modified spinel magnesium orthosilicate by diffusion Monte Carlo on cohesion (with LDA's fixed nodes) => atomisation energy per atom calculated with diffusion QMC 5.792 eV per atom
ordered Ba0.8Sr0.2O (I4/m, No. 87) by diffusion Monte Carlo on cohesion (with LDA's fixed nodes) => atomisation energy per atom calculated with diffusion QMC 5.16 eV per atom
LiBO2 (P21/c) by diffusion Monte Carlo on cohesion (with LDA's fixed nodes) => atomisation energy per atom calculated with diffusion QMC 5.90 eV per atom
MgAl2SiN4 (I-42m, No. 121) by diffusion Monte Carlo on cohesion (with LDA's fixed nodes) => atomisation energy per atom calculated with diffusion QMC 5.57 eV per atom
BaMg2O3 (Immm) by diffusion Monte Carlo on cohesion (with LDA's fixed nodes) => atomisation energy per atom calculated with diffusion QMC 5.05 eV per atom
SrMg2As2 (P-3m1, No. 164) by diffusion Monte Carlo on cohesion (with LDA's fixed nodes) => atomisation energy per atom calculated with diffusion QMC 3.26 eV per atom
Sr3P4 (Fdd2, No. 43) by diffusion Monte Carlo on cohesion (with LDA's fixed nodes) => atomisation energy per atom calculated with diffusion QMC 3.70 eV per atom
Sr3SiO5 (tristrontium silicate) (I4/mcm, No. 140) by diffusion Monte Carlo on cohesion (with LDA's fixed nodes) => atomisation energy per atom calculated with diffusion QMC 5.89 eV per atom